First-principles data

1. Ga₅N₂P₂As (C222₁): HSE06 calculated band gap 1.4 eV
2. Pt₂Mg₄YSr (Amm2), under uniaxial strain of -1% in the [100] direction: r2SCAN lattice constant a 8.184 Å, lattice constant b 4.237 Å, lattice constant c 10.59 Å, density 6.008 g/cm³, mean distance to the nearest neighbour 2.811 Å, shortest distance from Y to its first shell of neighbours 3.029 Å